Simulation summary

At the r2SCAN+rVV10 level, Zn4SeS3 (P-43m) shows a crystallographic density D_x of 4.51 g/cc, a signed distance to the hull of all other phases (positive above) of 8 meV per atom and a cohesive energy of 3.26 eV/atom.
According to r2SCAN+rVV10, Pb7GdTh8Cl48 (P-3) has a crystallographic density D_x of 4.32 g/cc, a signed distance to the hull of all other phases (positive above) of 102 meV per atom, a cohesive energy of 4.31 eV/atom and a D(E_F) of 0.37 per eV per atom.
According to r²SCAN, Sr8Ti7SiO24 (R-3) has a crystallographic density D_x of 5.16 g/cc, a signed distance to the hull of all other phases (positive above) of 30 meV per atom and a cohesive energy of 6.40 eV/atom.
According to r²SCAN, ZrSi2N4 (R-3m) has a crystallographic density D_x of 4.28 g/cc and a cohesive energy of 6.07 eV/atom.
According to r²SCAN, CsRbSi₄O₉ (#173) has a crystallographic density D_x of 4.07 g/cc, a signed distance to the hull of all other phases (positive above) of 24 meV per atom and a cohesive energy of 5.88 eV/atom.
At the r2SCAN+rVV10 level, K4Ti9Sb6Te6 (R-3m) shows a crystallographic density D_x of 5.14 g/cc, a signed distance to the hull of all other phases (positive above) of 80 meV per atom, a cohesive energy of 3.95 eV/atom and a D(E_F) of 0.37 per eV per atom.
According to r2SCAN+rVV10, GaCrSe₃ (#159) has a crystallographic density D_x of 5.15 g/cc, a signed distance to the hull of all other phases (positive above) of 32 meV per atom and a cohesive energy of 3.73 eV/atom.
According to r2SCAN+rVV10, Li₂GeSe₃ (#14) has a crystallographic density D_x of 3.74 g/cc, a signed distance to the hull of all other phases (positive above) of 29 meV per atom and a cohesive energy of 3.43 eV/atom.
According to r2SCAN+rVV10, MgSiSb2 (I-42d) has a crystallographic density D_x of 4.11 g/cc, a signed distance to the hull of all other phases (positive above) of 111 meV per atom and a cohesive energy of 3.15 eV/atom.
According to r²SCAN, Na₃Ti₃Mo₄Si₄N₁₆ (#6) has a crystallographic density D_x of 4.96 g/cc, a cohesive energy of 5.58 eV/atom and a D(E_F) of 0.05 per eV per atom.
According to r2SCAN+D4, Hf₅Te₂ (#139) has a crystallographic density D_x of 11.12 g/cc, a signed distance to the hull of all other phases (positive above) of 28 meV per atom and a D(E_F) of 0.44 per eV per atom.
At the r²SCAN level, Sc2Co3Ge (P63/mmc) shows a crystallographic density D_x of 6.51 g/cc, a signed distance to the hull of all other phases (positive above) of 15 meV per atom, a cohesive energy of 4.82 eV/atom and a D(E_F) of 0.51 per eV per atom.